Compound	Symmetry	Case	Functional	Height above the unrelaxed terrace [Å]	Shortest Mn-Ir distance [Å]
cubic Ir	Fm-3m, no. 225	solute element Mn at the (111)-oriented free surface, unreconstructed stepped (332) slab, type-B close-packed step edge with a triangular microfacet, terraces 12.5 Å across, terrace-adsorbed Mn in the fcc hollow position, 8.1 Å of step per adatom	PBEsol	1.88	2.48